Computed values

* adsorbed RuH(PF3)2 on Al-terminated RuAl(100): optB88-vdW//rev-vdW-DF2 (remark: the same calculation in rev-vdW-DF2 missed its lab check) E_f (vs. Ru(s), HF(g), PH3(g), H2(g)) -6.39 eV